DFT results

Sr2ZrPt3Sb4 (P-4m2), -2.4% biaxial strain in the (001) plane by DFT-PBEsol → D(E) averaged from about 0.2 eV below to about 0.2 eV above E_F 0.456 states/eV per atom, average in-plane stress (σ_xx + σ_yy)/2 (tensile > 0) -2.442 GPa
Zn2InBi2 (I4/mmm), on the lattice of Zn2InSb2 by DFT-PBEsol → D(E) averaged from about 0.2 eV below to about 0.2 eV above E_F 0.377 states/eV per atom
Ni2PtCu4Al3 (P3m1), at 8 GPa by DFT (r2SCAN) → D(E) averaged from about 0.2 eV below to about 0.2 eV above E_F 0.360 states/eV per atom
BaAg2Ge2 (I4/mmm), +2.4% uniaxial strain along [100], other dimensions held by MVS → D(E) averaged from about 0.2 eV below to about 0.2 eV above E_F 0.368 states/eV per atom
Cd4SnSe2Te3 (R3m) by DFT-PBEsol → D(E) averaged from about 0.2 eV below to about 0.2 eV above E_F 0.145 states/eV per atom
SrAg3 (Pmmn) by DFT-PBEsol → D(E) averaged from about 0.2 eV below to about 0.2 eV above E_F 0.367 states/eV per atom, Voigt–Reuss–Hill shear modulus 17.56 GPa, Young's modulus (Voigt–Reuss–Hill average) 46.16 GPa, ΔE relative to R-3m -5.25 meV per atom, Poisson's ratio (Hill) 0.314, longitudinal wave velocity of the polycrystalline aggregate 2.978 km s⁻¹
MnNi3Te2Se2 (Cmm2) by DFT (LDA) → D(E) averaged from about 0.2 eV below to about 0.2 eV above E_F 0.597 states/eV per atom
Mo4InAlC2 (P-6m2) by SOGGA → D(E) averaged from about 0.2 eV below to about 0.2 eV above E_F 0.547 states/eV per atom
Li3Zn (Fm-3m) by GW (G0W0 from PBEsol) → D(E) averaged from about 0.2 eV below to about 0.2 eV above E_F 0.460 states/eV per atom, Fermi-surface average of v_F 7.177 10⁵ m/s
L12 TaCo3 (Pm-3m), +1.5% uniaxial strain along [111] by DFT (r2SCAN) → D(E) averaged from about 0.2 eV below to about 0.2 eV above E_F 0.728 states/eV per atom, Fermi-surface average of v_F 2.893 10⁵ m/s, strain-induced change in total energy 3.615 meV per atom, uniaxial normal stress (compression negative) 6.675 GPa
MgSc4Al5 (P4/mmm), -1.5% biaxial strain in the (001) plane by DFT (r2SCAN) → D(E) averaged from about 0.2 eV below to about 0.2 eV above E_F 0.576 states/eV per atom, strain-induced change in total energy 1.636 meV per atom, average in-plane stress (σ_xx + σ_yy)/2 (tensile > 0) -0.788 GPa
CaAuSb (P63mc) by r2SCAN-L (remark: doubtful: the average over energy may be far from the value at the Fermi level itself, and can even change the other way) → D(E) averaged from about 0.2 eV below to about 0.2 eV above E_F 0.034 states/eV per atom
BaHfSe3 (P63/mmc), on the lattice of BaTiSe3 by LAK (remark: doubtful) → D(E) averaged from about 0.2 eV below to about 0.2 eV above E_F 0.059 states/eV per atom
Ga5N2PSb2 (R3m), at 10 GPa by DFT (r2SCAN) → D(E) averaged from about 0.2 eV below to about 0.2 eV above E_F 0.237 states/eV per atom
CaMg2Pt (Cmcm) by vdW-DF2 → D(E) averaged from about 0.2 eV below to about 0.2 eV above E_F 0.576 states/eV per atom
Ir2Co3PtAl2 (Pmmm), -0.5% biaxial strain in the (001) plane by DFT (r2SCAN) → D(E) averaged from about 0.2 eV below to about 0.2 eV above E_F 0.485 states/eV per atom, spin polarization near the Fermi level -39.32 %, largest local spin magnetic moment μ_spin 1.973 μB, strain-induced change in total energy 0.646 meV per atom, average in-plane stress (σ_xx + σ_yy)/2 (tensile > 0) -1.440 GPa